Calculated properties

Q: What does DFT (LDA) give for Bi4 S6 Sb4 Se1 Te5 in Pm?
A: The conduction-band effective mass is 0.37 m₀.

Q: What does RPBE give for Cd2 Hg1 S2 Se1 in P3m1?
A: The conduction-band effective mass is 0.06 m₀.

Q: What does PBE+D3(BJ) give for C6 Si5 Sn1 in P31m?
A: The conduction-band effective mass is 0.40 m₀.

Task: estimate the DFT-PBEsol result for Al1 As2 Ga3 Sb2 in Pm (remark: doubtful: the gap is so narrow that the bands may be inverted).
Answer: conduction-band effective mass 0.03 m₀